Formula	Symmetry	Method	Result
CsMn4SbP2	P4mm, no. 99	r2SCAN+rVV10	net spin moment 0.0 μB/atom
TlCuHfS3	Cmcm, no. 63	r²SCAN	net spin moment 0.0 μB/atom
ScVNi2Sb2	I-42d	r²SCAN	maximum local magnetic moment 1.99 μ_B; magnetic polarization J 0.22 T; magnitude of the spin polarisation P at the Fermi energy 100 %; min(E_non-FM) − E_FM 37 meV per magnetic atom
LiMg2BC2	P42/mnm, no. 136	PBE	net spin moment 0.0 μB/atom
BaMgGe	P4/nmm, no. 129	PBE	E_f -0.6 eV per atom
CuB2PS2	Cc, no. 9	r2SCANh	calculated min. direct gap 2.09 eV; calculated density 3.55 g cm⁻³; energy above the convex hull of competing phases 150 meV atom⁻¹
Na2MnTe2	Ibam	HSE06	net spin moment 0.0 μB/atom
RbMnFeS3	Pnna	r²SCAN	calculated density 3.24 g cm⁻³; energy above the convex hull of competing phases 34 meV atom⁻¹; energy of cohesion 3.96 eV per atom